{"formula": "amorphous In-Ga-Zn oxide (In:Ga:Zn = 5:1:3)", "case": "O atom (neighbours Zn at 1.91 Å (which has 4 O), In at 2.06 Å (3 O), In at 2.16 Å (6 O), Zn at 2.21 Å (5 O); 3.43 Å from the defect) at an O vacancy holding one H (charge 0; as H on metal; the missing O was bonded to 2 In, 1 Ga and 1 Zn; nearest metals Ga at 2.0 Å, In at 2.1 Å, In at 2.2 Å, Zn at 2.4 Å and In at 3.4 Å)", "xc": "HSE06 on r2SCAN geometries", "remark": "not checked against measurements; a learned potential made the glass; this form is never the stable one in HSE06", "isotropic ¹⁷O hyperfine constant a_iso [MHz]": -25.4, "principal ¹⁷O HFCC (smallest in magnitude) [MHz]": -15.2, "intermediate-magnitude principal component of the oxygen-17 hyperfine interaction [MHz]": -15.5, "largest-magnitude principal value of the ¹⁷O hyperfine tensor [MHz]": -45.5}
{"formula": "gas-phase dissociative ionization e⁻ + InMe2(AsH3) → InMe2⁺ + AsH3 + 2 e⁻", "xc": "B2GP-PLYP-D3(BJ)//ωB97X-D3(BJ)", "remark": "not checked against measurements", "thermochemical threshold Eth(0 K) [eV]": 6.01}